crystal  functional  remark  thermochemical threshold energy at 0 K [eV]
gas-phase dissociative ionization e⁻ + As(OH)(OiPr)2 → As(OH)(OiPr)⁺ + OiPr + 2 e⁻  r2SCAN-D4//ωB97X-D3(BJ)  not checked against measurements  10.22